DFT results

- LiScPtSi (F-43m): r2SCAN energy above the convex hull 0.0 meV atom⁻¹, cohesion energy 4.97 eV/atom, ρ_calc 7.75 g/cm³, formation energy per atom including spin-orbit coupling -0.974 eV/atom
- tetragonal CdMgS2 (I-42d): r2SCAN E_f -1.2 eV/atom
- cubic Ag2Se (Fm-3m): r2SCAN absorptance averaged over the solar spectrum in the opaque limit 68 %, visible light transmittance of a 10 nm film 55 %, mean imaginary part of the interband dielectric function from 800 to 2500 nm 8.6
- orthorhombic Sr2GaCmO5 (Fmmm): r2SCAN maximum sphere-projected spin moment 6.35 μB
- InRh5S8 (F-43m): r2SCAN C_abs/V of a small sphere in water (400–700 nm) 13 μm²/μm³, C_abs/V of a small sphere in water (700–1350 nm) 3.2 μm²/μm³
- monoclinic OsCs5O6 (C2/m): r2SCAN magnitude of the spin contribution to the osmium magnetic moment in the presence of SOC 0.38 μB
- orthorhombic Fe5MoHf6 (Cmmm): r2SCAN Hf-5d N(EF) per eV per Hf atom 0.26, Mo-4d N(EF) per eV per Mo atom 0.83, Fe-3d N(EF) per eV per Fe atom 0.74
- orthorhombic SnNiYb (Pnma): r2SCAN R at λ = 450 nm 45 %, R at λ = 550 nm 48 %, R at λ = 633 nm 51 %, R at λ = 650 nm 52 %